DFT results

Within DFT-HSE06, TiGe (P213) (remark: without LO-TO splitting) is found to have an ω_max(Γ) of 306 cm^-1.

InGa4As3Sb2 (R3m) was studied in DFT-PBEsol (remark: without LO-TO splitting), where its ω_max(Γ) equals 254 cm^-1.